DFT results

When near-interface C_Si in SiO2/4H-SiC (polar faces) (3.2 Å into the 4H-SiC from interface 1, the Si face, (0001), of 4H-SiC against SiO2, at a site bonded to 4 C) is calculated with TASK (remark: one site in one model; shallow levels aren't counted), the stable charge with the Fermi level at the VBM of 4H-SiC is 0.00 e and the stable charge with the Fermi level at the CBM of 4H-SiC is -1 e.